In the lab, HfO2 (phase not stated) shows a formation enthalpy of -1113 kJ/mol (298 K).
Q: What does SCAN+rVV10 give for anatase HfO2 (I41/amd) (remark: doubtful: it includes the strain energy of another functional's geometry)?
A: The heat of formation is -3.92 eV/atom.

Task: estimate the DFT (r2SCAN) result for In3GaAs3P (P4/mmm).
Answer: density ρ 6.466 g/cm^3, ⟨dNN⟩ 2.718 Å, lattice parameter a 3.937 Å, c-axis lattice parameter 11.10 Å and average P-site bond length (6 nearest neighbors) 2.768 Å